[DFT-HSE06] Pb3CdTe2S2 in Pmmm (remark: doubtful): hole effective mass m_h* harmonically averaged over directions = 0.086 m0
[HISS] ordered Ga0.25Al0.75As0.5P0.25Sb0.25 in Pm: hole effective mass m_h* harmonically averaged over directions = 0.257 m0, Hill-averaged shear modulus G_H = 46.23 GPa, Young's modulus E in the Hill approximation = 115.4 GPa, max. Γ phonon freq. (computed cell) = 423.9 1/cm, ΔE_mix vs. Amm2 GaAl3As3Sb and Amm2 GaAl3P3Sb = 1.222 meV atom⁻¹, VRH Poisson's ratio = 0.248
[rMGGAC] ordered AlP0.4Sb0.4As0.2 in P1: hole effective mass m_h* harmonically averaged over directions = 0.419 m0
[DFT-PBEsol] Cs2Rb3AgO2Te in Pmm2 (remark: doubtful): hole effective mass m_h* harmonically averaged over directions = 1.764 m0
[mBEEF] TlMgZnBO3Br2 in R3: hole effective mass m_h* harmonically averaged over directions = 2.970 m0
[DFT (LDA)] ordered Al0.25Ga0.75P0.5Sb0.5 in Pm (remark: doubtful: the gap is so narrow that the bands may be inverted): hole effective mass m_h* harmonically averaged over directions = 0.129 m0
[DFT-PBEsol] HgGeF6 in R-3 (remark: doubtful): hole effective mass m_h* harmonically averaged over directions = 3.286 m0
[DFT-r2SCAN] Na4Ba3SrAs4 in P-43m: hole effective mass m_h* harmonically averaged over directions = 1.177 m0, max. Γ phonon freq. (computed cell) = 170.2 1/cm, ΔE_mix vs. F-43m NaSrAs and F-43m NaBaAs = 4.345 meV atom⁻¹